formula & symmetry & case & theory & remark & volume [Å³ per atom] \\
\hline
CoNi$_7$Si$_2$ & I4/mmm, no. 139 & - & PBEsol & not the ground state & 11 \\
LaFeCN & P4/nmm, no. 129 & at 5 gigapascals & OFR2 & - & 12 \\
Li$_2$HCl & R-3m, no. 166 & +3% biaxial strain parallel to (0001) & WC & - & 14 \\
Nb4W2Mo3 & P-3m1 & +1% biaxial strain in the (0001) plane & r2SCAN & - & 17 \\
Ir$_3$Te$_4$ & R-3m, no. 166 & -0.8% biaxial strain parallel to (11-20) & r2SCAN & - & 24 \\
MoFeIrGe & R3m, no. 160 & - & r2SCAN & - & 14 \\
Pt3Cu2Al & Cmmm & - & optB88-vdW & - & 14 \\
Ba3Ga3Si2SbO14 & P321 & - & MACE-MPA-0+D3(BJ) (machine-learned potential) & - & 14 \\